Computed values

crystal, system, theory, remark, "common logarithm of the barrier-crossing frequency per free site, in s⁻¹, from the gas at 1 Torr and 400 °C", "common logarithm of the barrier-crossing frequency per free site, in s⁻¹, from the gas at 1 Torr and 600 °C", "common logarithm of the barrier-crossing frequency per free site, in s⁻¹, from the gas at 1 Torr and 800 °C", "common logarithm of the barrier-crossing frequency per free site, in s⁻¹, from the gas at 1 Torr and 1000 °C"
otherwise H-saturated Si(001)(2×1) containing rebonded SB steps, "reaction GeCl4(g) → GeCl3* + Cl* (dissociative adsorption) at two neighbouring rebonded atoms at a step's foot (bare Si and bare Si), 4.73 nm² supercell", transition-state theory on rev-vdW-DF2//r2SCAN+rVV10, r2SCAN+rVV10 missed its lab check on barriers; a lower path may exist, 4.1, 3.6, 3.4, 3.2